DFT results

## SbS2 in C2/m
r²SCAN+rVV10 results
remark: without LO-TO splitting
highest-frequency Γ mode without LO–TO splitting: 479 1/cm